Relaxed structures from a DFT study of these cases:
- P on Si's site with added H near the interface of Si3N4 on Si(001)
- P on Si's site near the interface of Si3N4 on Si(001)

They can include metastable forms and reference structures, such as a clean host or a free molecule. Learned potentials proposed many of the starting structures, and made any amorphous part.

A periodic cell (H19N72PSi162), relaxed in r2SCAN:
254
Lattice="11.5491 0 0 0 11.5491 0 0.5542 0.4135 28.1478" pbc="T T T"
N 6.862 3.533 0.026
Si 6.562 8.952 0.041
N 11.402 5.029 0.093
N 6.556 10.64 0.119
H 0.111 5.992 0.275
N 4.039 3.935 0.464
N 4.158 0.225 0.571
Si 9.716 0.459 0.795
Si 9.922 4.561 0.979
Si 9.719 8.47 0.968
Si 2.482 3.459 1.146
Si 5.643 3.799 1.213
Si 2.55 11.519 1.236
Si 2.819 7.723 1.328
Si 5.648 11.416 1.41
Si 5.215 7.833 1.545
Si 9.971 2.369 2.217
Si 2.131 5.662 2.348
Si 9.774 6.391 2.377
Si 5.89 5.807 2.509
Si 9.637 10.205 2.483
Si 5.997 1.917 2.576
Si 2.171 9.636 2.577
Si 2.272 1.804 2.706
Si 5.723 9.678 2.928
Si 8.041 2.159 3.725
Si 0.19 6.053 3.703
Si 0.206 2.145 3.789
Si 7.879 6.048 3.774
Si 0.106 9.879 3.769
Si 3.974 5.769 3.892
Si 7.832 9.845 3.953
Si 4.152 1.928 4.057
Si 3.849 9.73 4.222
Si 0.191 4.105 5.112
Si 7.937 4.075 5.119
Si 0.176 7.922 5.146
Si 0.173 0.22 5.196
Si 7.902 0.266 5.227
Si 7.861 7.883 5.245
Si 4.058 3.924 5.306
Si 3.96 7.696 5.324
Si 4.014 0.118 5.495
Si 9.837 4.052 6.518
Si 9.818 0.174 6.602
Si 2.072 4.026 6.567
Si 6.032 4.027 6.567
Si 2.031 7.84 6.618
Si 5.943 7.832 6.608
Si 9.818 7.853 6.557
Si 2.022 0.197 6.69
Si 6.023 0.181 6.687
Si 9.823 2.144 7.919
Si 9.825 5.94 7.939
Si 2.05 2.147 7.989
Si 5.991 2.14 7.985
Si 2.067 5.925 7.966
Si 5.987 5.926 7.971
Si 2.079 9.762 7.978
Si 5.985 9.752 7.979
Si 9.817 9.763 7.955
Si 4.021 2.147 9.298
Si 7.924 2.141 9.322
Si 4.024 5.948 9.292
Si 7.91 5.938 9.328
Si 11.722 5.922 9.341
Si 7.898 9.735 9.346
Si 4.032 9.768 9.309
Si 11.698 2.143 9.352
Si 11.728 9.739 9.355
Si 4.03 0.178 10.599
Si 7.911 0.177 10.614
Si 11.728 0.169 10.631
Si 7.903 4.049 10.73
Si 4.015 4.059 10.687
Si 11.728 4.051 10.747
Si 4.032 7.84 10.702
Si 7.899 7.817 10.748
Si 11.738 7.809 10.746
Si 5.965 0.212 11.925
Si 2.118 0.197 11.96
Si 9.819 11.666 11.983
Si 9.821 4.048 12.112
Si 2.125 4.069 12.099
Si 5.931 4.067 12.051
Si 2.13 7.819 12.115
Si 5.941 7.812 12.099
Si 9.822 7.795 12.126
Si 9.847 2.037 13.305
Si 5.903 2.108 13.326
Si 2.078 9.841 13.322
Si 6.017 9.853 13.269
Si 2.154 2.093 13.358
Si 9.843 9.77 13.392
Si 2.15 5.923 13.597
Si 5.895 5.898 13.563
Si 9.807 5.914 13.586
Si 7.878 2.001 14.541
Si 4.066 9.97 14.529
Si 11.773 1.986 14.65
Si 7.892 9.732 14.687
Si 4.031 2.182 14.794
Si 11.76 9.825 14.77
Si 7.823 5.834 14.924
Si 11.762 5.928 14.967
Si 4.033 5.906 15.113
Si 7.92 11.706 15.942
Si 4.131 8.199 15.969
Si 7.875 3.728 16.081
Si 11.707 3.813 16.08
Si 4.091 11.774 16.06
Si 7.781 7.856 16.151
Si 11.837 7.966 16.231
Si 11.843 11.74 16.166
Si 3.99 3.789 16.582
H 9.631 9.787 17.131
Si 9.772 0.676 17.288
Si 9.807 3.151 17.287
Si 9.748 8.298 17.311
Si 2.342 8.642 17.364
Si 6.08 11.686 17.381
Si 5.914 8.52 17.465
P 2.33 0.266 17.629
Si 6.174 3.211 17.64
Si 1.763 3.341 17.722
N 6.082 10.121 18.183
N 2.094 10.206 18.242
N 6.29 1.543 18.449
N 1.5 1.695 18.462
N 2.763 7.426 18.545
H 3.382 0.489 18.593
N 5.654 7.368 18.74
H 6.378 6.657 18.808
N 9.802 4.007 18.873
N 6.648 4.333 18.94
N 1.321 4.552 18.944
H 11.575 7.19 18.914
H 6.803 10.077 18.915
N 4.013 5.097 19.433
Si 4.176 6.83 19.405
Si 9.922 11.164 19.418
Si 1.351 7.332 19.545
N 11.125 9.895 19.456
Si 9.816 8.717 19.616
Si 8.224 4.069 19.669
Si 11.321 4.264 19.763
Si 1.236 10.148 19.792
Si 0.744 1.382 20.057
N 8.737 10.078 20.119
Si 6.418 1.683 20.211
Si 5.366 4.298 20.181
N 10.646 0.861 20.288
Si 2.465 4.897 20.265
H 10.019 1.635 20.486
N 1.636 8.736 20.549
N 7.822 2.623 20.615
N 5.101 2.7 20.688
N 0.488 2.941 20.662
N 1.747 6.338 20.826
N 1.598 11.549 20.778
H 4.011 10.275 20.856
N 9.289 7.764 20.986
H 6.121 8.657 21.046
N 8.387 5.053 21.084
N 4.161 7.173 21.181
N 10.946 5.083 21.274
N 5.994 0.562 21.502
Si 2.585 7.731 21.53
H 6.518 5.785 21.599
Si 8.344 9.219 21.599
N 5.779 5.095 21.662
Si 9.588 6.157 21.682
N 6.618 9.218 21.737
N 3.089 4.375 21.811
N 3.987 10.4 21.87
Si 8.291 3.595 21.994
Si 4.884 1.796 22.148
Si 11.243 3.504 22.051
Si 4.286 5.703 22.21
Si 2.652 11.478 22.216
Si 5.699 10.574 22.288
N 3.168 1.578 22.358
N 9.779 2.789 22.383
H 11.594 8.769 22.485
Si 2.502 3.109 22.834
H 11.019 11.582 22.796
N 11.308 7.975 23.047
N 2.414 8.081 23.115
N 0.818 3.046 23.217
N 8.964 9.543 23.228
N 9.285 6.422 23.417
N 7.985 3.812 23.709
N 5.439 2.035 23.809
Si 9.818 8.088 23.828
N 2.095 10.841 23.794
N 10.892 11.528 23.807
N 8.222 0.947 23.853
Si 9.101 2.419 23.903
N 4.218 5.947 23.915
Si 1.105 7.432 23.93
N 6.051 10.825 23.998
N 1.356 5.79 24.091
H 4.437 7.925 24.237
Si 9.229 11.084 24.174
Si 2.669 9.252 24.314
Si 6.587 0.884 24.438
N 3.081 3.529 24.373
H 0.594 5.278 24.527
Si 8.388 5.33 24.478
Si 2.824 5.203 24.745
N 4.303 8.826 24.688
Si 11.982 2.744 24.84
Si 0.8 11.542 24.768
N 7.04 6.304 24.886
Si 5.494 5.641 25.018
N 10.274 2.514 25.072
Si 4.466 2.796 25.064
N 1.407 8.436 25.324
Si 5.559 9.772 25.284
N 1.295 1.487 25.53
N 10.099 8.399 25.552
N 5.239 4.139 25.789
N 11.946 4.084 25.904
N 8.811 10.839 25.852
N 9.114 4.89 26.01
N 11.892 10.716 26.142
N 6.578 1.01 26.183
Si 10.304 3.726 26.249
N 3.927 1.731 26.311
N 6.984 8.841 26.281
Si 11.666 9.038 26.259
Si 6.767 7.078 26.444
Si 8.822 9.227 26.352
N 2.813 5.337 26.486
N 4.749 10.58 26.519
N 5.191 6.52 26.57
Si 2.308 1.717 26.937
Si 5.039 0.635 26.997
H 4.038 10.039 26.992
Si 8.004 11.94 27.027
Si 4.442 5.062 27.07
Si 1.417 4.575 27.16
H 10.255 3.259 27.632
Si 8.584 5.087 27.68
N 7.79 6.586 27.689
Si 12 11.077 27.821
N 9.036 1.329 27.899
N 2.058 3.18 27.938
H 2.99 8.318 28.046
N 11.606 9.249 28.026
N 2.041 11.883 27.993
H 7.757 2.978 28.119
H 8.384 7.315 28.073
N 8.845 9.004 28.063

A periodic cell (H19N72PSi162, charge +1, net moment 1 μB), relaxed in r2SCAN:
254
Lattice="11.5491 0 0 0 11.5491 0 0.5542 0.4135 28.1478" pbc="T T T"
N 6.862 3.537 0.025
N 11.4 5.043 0.101
Si 6.571 8.958 0.057
N 6.562 10.646 0.131
H 0.099 6.008 0.285
N 4.04 3.947 0.469
N 4.159 0.236 0.58
Si 9.717 0.46 0.815
Si 9.922 4.561 0.983
Si 9.725 8.47 0.976
Si 2.482 3.471 1.151
Si 5.644 3.799 1.214
Si 2.551 11.524 1.241
Si 2.815 7.717 1.317
Si 5.646 11.417 1.42
Si 5.211 7.827 1.541
Si 9.969 2.37 2.224
Si 2.124 5.66 2.345
Si 9.765 6.388 2.382
Si 5.885 5.803 2.51
Si 9.63 10.199 2.49
Si 5.994 1.916 2.578
Si 2.162 9.627 2.563
Si 2.268 1.807 2.705
Si 5.712 9.668 2.927
Si 8.037 2.148 3.725
Si 0.181 6.039 3.701
Si 0.201 2.134 3.789
Si 7.871 6.035 3.774
Si 0.101 9.862 3.76
Si 3.965 5.755 3.886
Si 7.82 9.826 3.95
Si 4.146 1.916 4.054
Si 3.833 9.71 4.213
Si 0.18 4.091 5.11
Si 7.926 4.06 5.117
Si 0.164 7.906 5.14
Si 0.167 0.198 5.181
Si 7.89 0.247 5.216
Si 7.847 7.867 5.243
Si 4.044 3.909 5.301
Si 3.945 7.677 5.317
Si 3.999 0.097 5.48
Si 9.824 4.03 6.514
Si 9.805 7.83 6.549
Si 9.81 0.141 6.58
Si 2.059 4.004 6.561
Si 6.018 4.003 6.559
Si 2.016 7.817 6.612
Si 5.925 7.808 6.599
Si 6.005 0.15 6.666
Si 2.009 0.17 6.677
Si 9.814 2.105 7.892
Si 9.805 5.919 7.932
Si 9.802 9.738 7.942
Si 2.034 2.116 7.973
Si 5.969 2.103 7.96
Si 2.047 5.901 7.958
Si 5.966 5.9 7.961
Si 2.062 9.737 7.968
Si 5.965 9.726 7.966
Si 4.003 2.106 9.277
Si 7.909 2.08 9.276
Si 11.681 2.103 9.331
Si 4.003 5.916 9.282
Si 7.886 5.907 9.316
Si 11.701 5.893 9.332
Si 4.013 9.737 9.297
Si 7.878 9.702 9.328
Si 11.71 9.709 9.343
Si 4.011 11.691 10.589
Si 7.889 11.686 10.599
Si 11.711 11.683 10.621
Si 3.996 4.016 10.659
Si 7.884 3.978 10.663
Si 11.703 4.008 10.72
Si 4.009 7.809 10.689
Si 7.865 7.792 10.734
Si 11.716 7.78 10.736
Si 5.944 11.72 11.916
Si 5.934 3.996 11.986
Si 9.798 11.622 11.968
Si 2.098 11.703 11.954
Si 2.1 4.021 12.062
Si 9.776 3.983 12.056
Si 2.109 7.78 12.105
Si 5.909 7.786 12.093
Si 9.789 7.754 12.1
Si 9.799 1.993 13.288
Si 2.128 2.055 13.341
Si 5.872 2.068 13.308
Si 2.066 9.8 13.325
Si 5.962 9.833 13.287
Si 9.81 9.725 13.375
Si 5.924 5.816 13.473
Si 9.752 5.841 13.511
Si 2.136 5.864 13.557
Si 7.834 1.979 14.538
Si 11.735 1.961 14.622
Si 4.014 9.949 14.593
Si 7.86 9.703 14.677
Si 3.997 2.161 14.785
Si 11.738 9.713 14.753
Si 7.806 5.807 14.899
Si 11.696 5.808 14.855
Si 4.088 5.79 14.986
Si 4.269 8.02 15.809
Si 7.811 11.677 15.932
Si 3.965 0.254 16.128
Si 7.847 3.714 16.072
Si 11.683 3.768 16.074
Si 7.799 7.834 16.145
Si 11.77 7.784 16.133
Si 11.61 11.668 16.082
Si 4 3.795 16.553
Si 2.376 8.085 16.995
H 9.705 9.745 17.089
Si 9.638 0.681 17.311
Si 9.775 3.157 17.289
Si 9.766 8.261 17.323
P 1.927 0.419 17.442
Si 5.915 8.468 17.438
Si 5.985 11.676 17.423
Si 6.162 3.204 17.65
Si 1.792 3.448 17.704
N 5.949 10.083 18.183
N 6.265 1.527 18.474
N 1.589 1.758 18.464
N 2.816 7.388 18.509
N 2.142 10.667 18.46
H 3.131 10.459 18.579
N 5.691 7.335 18.729
H 6.399 6.606 18.764
N 9.795 4.024 18.866
N 6.635 4.33 18.943
N 1.313 4.62 18.935
H 11.649 7.362 18.883
H 6.592 10.032 18.981
N 4.009 5.097 19.445
Si 4.215 6.816 19.405
Si 9.913 11.192 19.421
Si 1.423 7.461 19.516
N 11.151 9.947 19.46
Si 9.836 8.744 19.63
Si 8.216 4.088 19.671
Si 11.316 4.313 19.753
Si 1.21 10.278 19.913
Si 0.752 1.439 20.106
N 8.759 10.102 20.135
N 10.644 0.943 20.201
Si 6.422 1.694 20.236
Si 5.359 4.301 20.199
Si 2.447 4.972 20.276
H 10.013 1.722 20.36
N 1.81 8.859 20.482
N 7.831 2.637 20.614
N 5.105 2.709 20.71
N 0.51 3.004 20.653
N 1.751 6.445 20.806
H 3.987 10.293 20.923
N 9.292 7.788 20.984
N 1.512 11.637 20.954
N 8.391 5.074 21.081
H 6.093 8.622 21.134
N 4.189 7.201 21.174
N 10.954 5.125 21.265
N 6.008 0.58 21.526
Si 2.63 7.799 21.532
H 6.529 5.785 21.61
Si 8.345 9.237 21.612
N 5.777 5.109 21.669
Si 9.588 6.184 21.684
N 6.618 9.248 21.742
N 3.068 4.437 21.817
N 3.985 10.453 21.93
Si 8.305 3.615 21.996
Si 11.255 3.547 22.053
Si 4.905 1.82 22.183
Si 4.292 5.733 22.222
Si 5.707 10.6 22.322
Si 2.658 11.54 22.312
N 3.192 1.629 22.392
N 9.797 2.814 22.374
H 11.593 8.877 22.587
Si 2.514 3.159 22.847
H 11.044 11.6 22.817
N 11.315 8.016 23.045
N 2.418 8.139 23.112
N 0.829 3.079 23.213
N 8.973 9.563 23.233
N 9.298 6.443 23.417
N 8 3.833 23.704
N 5.459 2.06 23.832
Si 9.826 8.108 23.84
N 10.902 11.54 23.824
N 8.235 0.97 23.861
Si 9.117 2.44 23.901
N 4.227 5.983 23.922
Si 1.116 7.468 23.927
N 2.114 10.878 23.859
N 6.068 10.848 24.023
N 1.367 5.826 24.089
Si 9.235 11.104 24.188
H 4.448 7.942 24.254
Si 2.685 9.281 24.346
N 3.093 3.568 24.382
Si 6.605 0.907 24.465
H 0.607 5.322 24.542
Si 8.397 5.349 24.484
N 4.318 8.845 24.7
Si 11.996 2.777 24.841
Si 2.831 5.242 24.759
Si 0.796 11.569 24.805
N 7.05 6.324 24.888
Si 5.502 5.665 25.028
N 10.291 2.542 25.064
Si 4.472 2.822 25.081
N 1.414 8.461 25.329
Si 5.574 9.787 25.306
N 1.295 1.517 25.543
N 10.105 8.416 25.559
N 5.244 4.165 25.798
N 11.955 4.12 25.899
N 8.811 10.854 25.86
N 9.119 4.904 26.012
N 6.587 1.032 26.205
N 11.88 10.735 26.167
N 3.929 1.752 26.319
Si 10.316 3.748 26.251
N 6.992 8.856 26.287
Si 11.671 9.054 26.275
Si 8.826 9.242 26.362
N 2.818 5.368 26.497
Si 6.778 7.094 26.453
N 4.754 10.6 26.528
N 5.2 6.542 26.576
Si 8.009 0.402 27.046
Si 5.041 0.655 27.009
Si 2.31 1.737 26.95
H 4.058 10.053 27.017
Si 4.447 5.087 27.081
Si 1.421 4.599 27.167
H 10.271 3.261 27.626
Si 8.585 5.092 27.685
N 7.798 6.594 27.695
Si 12.003 11.087 27.846
N 9.047 1.337 27.91
N 2.059 3.201 27.94
H 2.991 8.305 28.032
N 11.616 9.251 28.04
N 2.042 11.899 27.997
H 7.76 2.984 28.119
H 8.395 7.32 28.082
N 8.853 9.012 28.069

A periodic cell (H19N72PSi162, charge +2), relaxed in r2SCAN:
254
Lattice="11.5491 0 0 0 11.5491 0 0.5542 0.4135 28.1478" pbc="T T T"
N 6.875 3.541 0.029
Si 6.571 8.96 0.038
N 11.42 5.027 0.123
N 6.575 10.649 0.132
H 0.093 6.007 0.259
N 4.047 3.929 0.472
N 4.168 0.227 0.583
Si 9.732 0.448 0.796
Si 9.93 4.558 0.981
Si 9.73 8.473 0.954
Si 2.492 3.449 1.147
Si 5.652 3.798 1.212
Si 2.56 11.517 1.235
Si 2.825 7.718 1.321
Si 5.657 11.415 1.415
Si 5.223 7.834 1.539
Si 9.977 2.362 2.228
Si 2.138 5.659 2.347
Si 9.777 6.396 2.386
Si 5.894 5.808 2.506
Si 9.646 10.191 2.497
Si 6.008 1.916 2.578
Si 2.173 9.623 2.575
Si 2.283 1.798 2.713
Si 5.726 9.669 2.932
Si 8.051 2.146 3.725
Si 0.198 6.035 3.696
Si 0.219 2.129 3.787
Si 7.885 6.038 3.769
Si 0.111 9.863 3.765
Si 3.981 5.756 3.889
Si 7.833 9.834 3.952
Si 4.166 1.914 4.055
Si 3.848 9.72 4.218
Si 0.2 4.091 5.108
Si 7.944 4.064 5.114
Si 0.178 7.907 5.146
Si 0.18 0.205 5.192
Si 7.911 0.255 5.225
Si 7.866 7.871 5.243
Si 4.062 3.91 5.304
Si 3.968 7.679 5.321
Si 4.02 0.102 5.493
Si 9.849 4.025 6.505
Si 9.827 0.15 6.591
Si 2.08 4.002 6.562
Si 6.042 4.003 6.557
Si 2.036 7.822 6.61
Si 5.949 7.814 6.6
Si 9.821 7.832 6.551
Si 2.028 0.176 6.683
Si 6.029 0.158 6.676
Si 9.832 2.119 7.905
Si 9.833 5.91 7.92
Si 9.823 9.745 7.943
Si 2.055 2.123 7.982
Si 5.993 2.114 7.972
Si 2.072 5.903 7.955
Si 5.986 5.901 7.955
Si 2.084 9.744 7.969
Si 5.99 9.732 7.968
Si 4.027 2.116 9.285
Si 7.933 2.104 9.297
Si 11.702 2.112 9.338
Si 4.03 5.917 9.275
Si 7.921 5.888 9.296
Si 11.725 5.892 9.325
Si 4.04 9.739 9.294
Si 7.907 9.708 9.328
Si 11.731 9.712 9.34
Si 4.037 11.696 10.583
Si 7.911 11.7 10.595
Si 11.731 11.69 10.616
Si 4.017 4.028 10.667
Si 7.896 4.002 10.703
Si 11.729 4.02 10.729
Si 4.039 7.808 10.677
Si 7.906 7.771 10.693
Si 11.743 7.782 10.723
Si 5.972 0.174 11.912
Si 2.122 11.708 11.94
Si 5.932 4.012 12.033
Si 5.969 7.743 12.041
Si 9.82 11.635 11.964
Si 2.127 4.038 12.076
Si 9.812 4.012 12.081
Si 9.818 7.739 12.084
Si 2.138 7.778 12.088
Si 6.067 9.776 13.195
Si 9.829 2.01 13.287
Si 2.165 2.06 13.329
Si 5.884 2.061 13.328
Si 9.81 9.717 13.333
Si 2.102 9.802 13.295
Si 5.915 5.851 13.521
Si 2.154 5.888 13.574
Si 9.797 5.874 13.554
Si 4.14 9.853 14.441
Si 7.862 1.983 14.54
Si 11.776 2.012 14.608
Si 7.897 9.692 14.677
Si 11.744 9.713 14.695
Si 4.004 2.132 14.812
Si 7.825 5.803 14.912
Si 11.753 5.878 14.926
Si 4.064 5.847 15.061
Si 4.176 8.111 15.917
Si 7.887 11.681 15.928
Si 4.112 11.642 15.972
Si 11.621 11.682 15.992
Si 7.857 3.708 16.083
Si 11.707 3.8 16.098
Si 7.8 7.825 16.143
Si 11.821 7.897 16.206
Si 3.986 3.8 16.571
P 2.098 11.216 16.873
H 9.65 9.777 17.083
Si 9.705 0.694 17.332
Si 9.793 3.169 17.303
Si 9.757 8.296 17.321
Si 2.376 8.473 17.308
Si 6.057 11.644 17.418
Si 5.924 8.462 17.46
Si 6.154 3.193 17.651
Si 1.797 3.528 17.767
N 2.107 10.067 18.114
N 6.075 10.069 18.181
H 2.314 1.304 18.271
N 6.267 1.51 18.46
N 2.778 7.335 18.531
N 1.708 2.013 18.678
N 5.661 7.303 18.718
H 6.376 6.581 18.774
N 9.782 4.027 18.88
N 6.617 4.314 18.946
H 11.586 7.276 18.942
N 1.257 4.716 18.956
H 6.735 10.022 18.967
Si 4.186 6.783 19.41
N 11.165 9.937 19.435
N 3.976 5.061 19.461
Si 9.977 11.207 19.459
Si 1.375 7.337 19.558
Si 9.844 8.759 19.625
Si 8.2 4.08 19.678
Si 1.289 10.181 19.724
Si 11.294 4.335 19.785
Si 0.826 1.486 20.104
Si 6.415 1.677 20.235
Si 5.335 4.273 20.202
N 8.792 10.133 20.152
N 10.723 0.942 20.251
Si 2.418 4.924 20.32
H 10.085 1.7 20.475
N 1.739 8.785 20.484
N 7.815 2.631 20.623
N 5.087 2.678 20.697
N 0.502 3.043 20.702
N 1.666 11.583 20.713
N 1.746 6.391 20.88
H 4.029 10.258 20.873
N 9.287 7.799 20.978
N 8.364 5.076 21.083
H 6.114 8.604 21.127
N 4.185 7.171 21.177
N 10.919 5.145 21.294
N 6.001 0.563 21.525
Si 2.626 7.78 21.526
H 6.512 5.756 21.6
Si 8.357 9.246 21.608
N 5.765 5.075 21.674
Si 9.558 6.194 21.685
N 6.633 9.237 21.732
N 3.075 4.391 21.843
N 3.998 10.399 21.885
Si 8.281 3.617 22.003
Si 11.233 3.571 22.085
Si 4.879 1.795 22.17
Si 4.284 5.706 22.227
Si 2.664 11.484 22.21
Si 5.709 10.577 22.306
N 3.159 1.588 22.376
N 9.777 2.821 22.386
H 11.597 8.817 22.518
H 11.021 11.615 22.803
Si 2.495 3.12 22.861
N 11.312 7.998 23.043
N 2.423 8.111 23.109
N 0.808 3.071 23.24
N 8.974 9.567 23.236
N 9.269 6.455 23.417
N 7.981 3.836 23.717
N 5.439 2.042 23.822
Si 9.824 8.109 23.831
N 2.093 10.855 23.786
N 10.895 11.555 23.813
N 8.224 0.966 23.858
Si 9.098 2.442 23.909
N 4.217 5.963 23.929
Si 1.115 7.448 23.917
N 6.061 10.834 24.014
N 1.357 5.806 24.104
Si 9.234 11.106 24.179
H 4.436 7.935 24.256
Si 2.675 9.27 24.318
Si 6.592 0.895 24.448
N 3.081 3.54 24.395
Si 8.383 5.358 24.482
H 0.592 5.307 24.551
N 4.307 8.841 24.699
Si 2.823 5.217 24.758
Si 0.805 11.556 24.768
Si 11.976 2.756 24.859
N 7.035 6.325 24.896
Si 5.493 5.655 25.03
N 10.266 2.533 25.084
Si 4.47 2.809 25.078
N 1.415 8.447 25.318
Si 5.565 9.781 25.296
N 1.295 1.497 25.54
N 10.106 8.41 25.555
N 5.245 4.15 25.8
N 11.942 4.094 25.926
N 8.82 10.854 25.858
N 9.117 4.923 26.012
N 11.9 10.722 26.141
N 6.587 1.021 26.196
N 3.933 1.739 26.323
Si 10.297 3.75 26.253
N 6.992 8.854 26.292
Si 11.674 9.043 26.252
Si 8.83 9.239 26.352
N 2.816 5.346 26.502
Si 6.767 7.09 26.456
N 4.762 10.587 26.537
N 5.192 6.531 26.589
Si 2.313 1.722 26.941
Si 8.014 0.401 27.031
Si 5.047 0.644 27.004
H 4.036 10.053 26.994
Si 4.446 5.069 27.08
Si 1.423 4.579 27.174
H 10.214 3.284 27.64
Si 8.586 5.106 27.681
N 7.787 6.6 27.707
Si 12.014 11.074 27.818
N 9.05 1.331 27.915
N 2.063 3.181 27.949
H 2.991 8.307 28.04
N 11.62 9.249 28.024
N 2.047 11.886 27.999
H 7.763 2.986 28.106
H 8.391 7.328 28.078
N 8.856 9.014 28.065
